r2SCAN+rVV10 predicts that Tl2SnSb2Se6 (space group P-3) has a net spin moment of 0.00 μB/atom.
r2SCAN+rVV10 predicts that Mg2MnAs2 (space group P-3m1) has a net spin moment of 0.00 μB/atom.
DFT (r2SCAN) gives Cs3CuGe4 (space group Cmcm) a net spin moment of 0.00 μB/atom.
DFT (r2SCAN) gives BeCO3 (space group Ama2) a net spin moment of 0.00 μB/atom.
r2SCAN+rVV10 predicts that LiLaBr4 (space group I41/a) has a net spin moment of 0.00 μB/atom.
DFT (r2SCAN) gives PbPdF4 (space group I4/mcm) a net spin moment of 0.00 μB/atom.
r2SCAN+rVV10 predicts that CsBiO2 (space group Pma2) has a net spin moment of 0.00 μB/atom.
r2SCAN+rVV10 predicts that KCaCeSbO6 (space group R3) has a net spin moment of 0.00 μB/atom.
DFT (r2SCAN) gives HgMo6S8 Chevrel phase a net spin moment of 0.00 μB/atom.
r2SCAN+rVV10 predicts that CsNi2As2 (space group I4/mmm) has a net spin moment of 0.00 μB/atom.
r2SCAN+rVV10 gives RhAsO (space group P213) a net spin moment of 0.00 μB/atom.
DFT (r2SCAN) predicts that La2Be2O5 (space group C2/c) has a net spin moment of 0.00 μB/atom.